DFT results

At the r2SCAN+rVV10 level, Pnma CaTiO3(100) on F-43m CdSe(110) shows a work of separation of 0.43 J/m2, a minimum distance across the interface d_min of 2.24 Å and an interface dipole Δ of -0.74 eV.